DFT results

crystal, space group, case, functional, remark, principal component of A(¹⁷O) with the smallest absolute value [MHz], oxygen-17 hyperfine interaction tensor eigenvalue with the middle absolute value [MHz], ¹⁷O A-tensor eigenvalue of largest magnitude [MHz], core-polarisation term of the isotropic ¹⁷O HFCC [MHz]
quartz (silicon dioxide), "P3221, No. 154", "point defect C_O, charge 0, spin 1, about C1 symmetry, nucleus: O with 2 Si at 1.61 to 1.62 Å, 2.78 Å from the atom with the most spin", HSE, -, -4.81, -5.62, -13.4, 2.27
monoclinic HfO2, P21/c, "Si on Hf's site, charge -1, spin 1/2, about C1 symmetry, nucleus: O with 3 Hf at 2.07 to 2.15 Å, 2.66 Å from the atom with the most spin", HSE, -, -22.8, -22.9, -34.8, 2.58
IGZO, "P2/m, No. 10", "point defect N_i, Ga and Zn ordered in rows, charge +1, spin 1, about Cs symmetry, nucleus: O with 1 Zn at 2.00 Å and 3 In at 2.14 to 2.17 Å, 2.84 Å from the atom with the most spin, mean of 2 alike", HSE, this charge is never the stable one, -1.35, -2.25, -7.81, 1.82
alpha-aluminum oxide, "R-3c, No. 167", "Cl_O–H_i, charge +1, spin 1/2, about C1 symmetry, nucleus: O with 4 Al at 1.86 to 1.98 Å and 1 H at 2.03 Å, 2.03 Å from the atom with the most spin", HSE, this charge is never the stable one, -25.1, -25.2, -52.8, 6.88